DFT results

According to DFT (PBEsol), Mg2CuAlSe4 (I-42m) (remark: without LO-TO splitting) has a highest zone-center phonon of 343 cm⁻¹. At the DFT (PBEsol) level, WGe2 (tungsten germanide) (I4/mmm) ((001) plane strained biaxially by +2%, remaining dimensions unchanged) shows a density of states within about 0.2 eV of the Fermi level of 0.285 states/eV per atom, a mean Fermi velocity of 4.291 10⁵ m/s, an energy relative to the unstrained cell of 16.74 meV/atom and a mean in-plane stress, positive in tension of 8.548 GPa. At the LAK level, ordered TiIn0.5Al0.5 (P4/mmm) shows a density of states within about 0.2 eV of the Fermi level of 0.756 states/eV per atom and a mean Fermi velocity of 3.364 10⁵ m/s. At the DFT (r2SCAN) level, Ba3O8SSc2Zr (C2/m) shows a density of 5.314 g/cm³, a mean distance to the nearest neighbour of 2.245 Å, a lattice constant a of 10.35 Å, a lattice constant b of 5.950 Å, a lattice constant c of 7.657 Å and a β of the conventional cell of 93.56 °. At the PET-OMat-S (machine-learned potential) level, BaLaPd2As2 (barium lanthanum palladium arsenide) (P-3m1) shows a lowest optical phonon at the zone centre (negative if imaginary) of 62.43 cm⁻¹. At the hybrid DFT (HSE06) level, TiNbSnC (titanium niobium tin carbide) (P-3m1) shows a formation energy of -0.69 eV per atom. According to PBE0, Ge3Hf3N8 (R-3m) (ε_biax = +3% in the (11-20) plane) has a calculated band gap of 2.94 eV. According to DFT (PBEsol), BaSrNb4O12 (barium strontium niobium oxide) (P2/m) has an electron effective mass of 0.78 electron masses. At the DFT (PBEsol) level, intermetallic V2PtGa (P4/mmm) shows a formation energy of -0.43 eV per atom. At the vdW-DF-cx level, MgPb3S4 (magnesium lead sulfide) (P3m1) shows a volume of 31.2 Å³ per atom. According to PET-OMAD-S (machine-learned potential), RbGaTe2 (rubidium gallium telluride) (I4/mcm) has a lowest optical phonon at the zone centre (negative if imaginary) of 45.91 cm⁻¹. At the mBEEF level, BaTiRuAs2 (barium titanium ruthenium arsenide) (I-4m2) shows a density of states within about 0.2 eV of the Fermi level of 0.491 states/eV per atom. At the hybrid DFT (HSE06) level, HfO8Si2Sn (P2/m) (lattice parameters set to SnGeSi2O8 values) shows a calculated band gap of 3.96 eV. At the PET-OMat-S (machine-learned potential) level, FeWF6 (iron tungsten fluoride) (Fm-3m) shows a volume of 17.3 Å³ per atom. According to r²SCAN+D3(BJ)-ATM, WPt2 (Immm) has a calculated band gap of 0.00 eV. According to DFT (PBEsol), YTi2N3 (P-3m1) (on the lattice of YHf2N3) has a density of states within about 0.2 eV of the Fermi level of 0.401 states/eV per atom. According to r²SCAN+D3(BJ), ClGeH3 (Cmc2_1) (external pressure of 6 GPa) has a volume of 12.0 Å³ per atom. At the r²SCAN+SOC level, ordered ZnS0.8Te0.2 (R3m) shows an electron effective mass of 0.18 electron masses. According to DFT (PBEsol), intermetallic Mg2NbPd3 (P4/mmm) has a calculated band gap of 0.00 eV. At the hybrid DFT (HSE06) level, PdPt5Ge3 (Amm2) shows a density of states within about 0.4 eV of the Fermi level of 0.170 states/eV per atom. At the hybrid DFT (HSE06) level, intermetallic Ti2MoRu (P4/mmm) shows a formation energy of -0.48 eV per atom. According to hybrid DFT (HSE06), AsSiW6 (Pm-3) has a calculated band gap of 0.00 eV. At the DFT (r2SCAN) level, intermetallic TaPt2Ni (I-4m2) shows a lattice constant a of 3.831 Å, a lattice constant c of 7.914 Å, a density of 18.01 g/cm³ and a mean distance to the nearest neighbour of 2.709 Å. According to PET-OMAD-S (machine-learned potential), AgCd2GaTe4 (I-42m) has a volume of 32.1 Å³ per atom. According to HSE12s+SOC, CGeSi (P3m1) (external pressure of 1.5 GPa) has a density of states within about 0.2 eV of the Fermi level of 0.153 states/eV per atom. According to HSE06+D3, Na2HfI6 (R-3) has a calculated smallest direct gap of 3.212 eV. According to r²SCAN+rVV10, TaMo2N (tantalum molybdenum nitride) (C2/m) (lattice parameters set to TaV2N values) has a calculated band gap of 0.00 eV. At the SCAN+rVV10 level, MoS3TeV (P3m1) shows a formation energy of -0.84 eV per atom. At the HISS level, Cd6HgSe3Te4 (R3m) shows a volume of 32.0 Å³ per atom. According to hybrid DFT (HSE06), Nb4CN (Cmmm) (on the lattice of Hf4CN) (remark: without LO-TO splitting) has a highest zone-center phonon of 514 cm⁻¹. According to HISS, Br5ClK2V2 (Amm2) (lattice parameters set to Rb2V2Br5Cl values) has a largest spin moment on one atom of 2.665 μB. At the DFT (PBEsol) level, CoNiTe2O2 (P4mm) (+2.4% biaxial strain in the (001) plane) shows a strain normal to the (001) plane of -3.228 %.